Computed values

compound	symmetry	system	functional	computed absorption onset relative to the band gap [eV]	difference in optical absorption threshold between polarizations [eV]	optical absorption coefficient α at 225 nm [per μm]	maximum theoretical power conversion efficiency (PCE) of a solar absorber layer 500 nm thick [%]	refractive index n (λ = 225 nm)	birefringence at 225 nm
Tl2TiF6	P-3m1	gap: HSE06, wavelength: 225, thickness: 500	an independent-particle absorption spectrum (r2SCAN+rVV10, shifted to HSE06's gap)	0.13	0.02	13.77	0.0	1.89	0.272